the Bethe-Salpeter equation (on r2SCAN's bands, from G0W0's gap) predicts that tetragonal Ge1 O5 Sr3 in I4cm, #108 has a calculated E_opt (lowest bright exciton, QP gap from G0W0) of 4.96 eV.

r2SCAN+rVV10 predicts that Ga2GeS in I-42d has a static dielectric constant of 15.0.

linear response in PBEsol gives hexagonal B2 Ir3 Pr1 in P6/mmm, #191 an electron-phonon mass enhancement parameter λ of 0.72.

r2SCAN+rVV10 gives a (101)-oriented surface of monoclinic As2 Pt2 Sr1 in P2_1/c, #14 a γ_surf of 0.93 J m⁻².